DFT results

C at the Σ5 (210)[001] symmetric tilt grain boundary in fcc Rh (one solute atom per 0.81 nm²) was studied in r²SCAN (remark: this method missed its lab check), where its segregation energy from an interstitial site in bulk Rh (negative if bound) (most stable site) equals -1.05 eV.